LaCrN2 in P3121; MACE-MPA-0 (machine-learned potential); atomic volume 14 Å^3/atom
CuGaSi2O6 in R3; SevenNet-l3i5 (machine-learned potential); elastic constant C44 27.57 GPa; polycrystalline Poisson's ratio ν (Hill average) 0.328
TiSiO4 in Cmmm, on the lattice of GeSiO4; PBEsol (remark: doubtful); static relative permittivity 41; vs expt.: Ti0.5Si0.5O2 (alloy): static permittivity = 23 (sol-gel film calcined at 600 C, 0.5 kHz to 13 MHz, approximate)
BaTeCl6 in C2; AM05; hole effective mass (harmonic mean over directions) 0.576 m₀